With PET-MAD-S 1.6 (machine-learned potential), we obtain for Mg6STe5 (P3m1) an enthalpy of formation of -1.15 eV atom⁻¹.
With MACE-MPA-0+D3(BJ) (machine-learned potential), we obtain for tetragonal Ti2SiGeO8 (I-4m2, No. 119) an enthalpy of formation of -2.67 eV atom⁻¹.
Calculations on monoclinic Ta2Ge3 (C2/m, No. 12) with PBEsol yield an enthalpy of formation of -0.19 eV atom⁻¹.
With PBEsol, we obtain for orthorhombic In3Al2P4As (Imm2, No. 44) an enthalpy of formation of -0.32 eV atom⁻¹.
With rMS-RPBEl, we obtain for AuPd2CoSn2 (P3m1) an enthalpy of formation of -0.24 eV atom⁻¹.
Calculations on triclinic C14H14N4S6 (P-1, No. 2) with rVV10 yield an enthalpy of formation of -0.07 eV atom⁻¹.
Calculations on orthorhombic NbPt2 (Immm, No. 71) with PBEsol yield an enthalpy of formation of -0.74 eV atom⁻¹.
Calculations on VMo2 (I4/mmm) with WC (remark: doubtful: it includes the strain energy of another functional's geometry) yield an enthalpy of formation of -0.12 eV atom⁻¹.
With MACE-MPA-0 (machine-learned potential), we obtain for YNiCu (Pmma) an enthalpy of formation of -0.32 eV atom⁻¹.
Calculations on monoclinic Sc4SbTe3 (P2/c, No. 13) with r²SCAN (remark: doubtful: it includes the strain energy of another functional's geometry) yield an enthalpy of formation of -1.25 eV atom⁻¹.
With SevenNet-0 (machine-learned potential), we obtain for orthorhombic InSb2Al2P5 (C222_1, No. 20) an enthalpy of formation of -0.20 eV atom⁻¹.
With r²SCAN, we obtain for Ta2GaC MAX phase (P6_3/mmc, No. 194) an enthalpy of formation of -0.59 eV atom⁻¹.
With HSE06, we obtain for Ge3SiC4 (P-6m2) (remark: doubtful: it includes the strain energy of another functional's geometry) an enthalpy of formation of 0.69 eV atom⁻¹.
Calculations on rhombohedral AgScSeTe (R3m, No. 160) with LDA yield an enthalpy of formation of -0.80 eV atom⁻¹.
Calculations on rhombohedral KLiHgAs (R3m, No. 160) with r²SCAN yield an enthalpy of formation of -0.40 eV atom⁻¹.
Calculations on NbCo4Pt (F-43m) with PBEsol yield an enthalpy of formation of -0.23 eV atom⁻¹.